Simulation summary

amorphous InGaZnO$_{4}$ generated with a cooling rate of 3 K/ps, O atom (bonded to 1 In and 2 Ga; 3.90 Å from the defect) at interstitial H (charge -1; as a hydroxyl; nearest metals Ga at 2.4 Å, In at 2.5 Å, Zn at 2.6 Å, In at 2.6 Å and Ga at 3.5 Å); LAK on r2SCAN geometries (remark: such values missed their lab check; a learned potential made the glass; metals trap two of the electrons, and in HSE06 such forms are almost never as stable as charge +1; includes a lasting rearrangement of the glass); ¹⁷O NMR quadrupolar coupling parameter C_Q: 4.04 MHz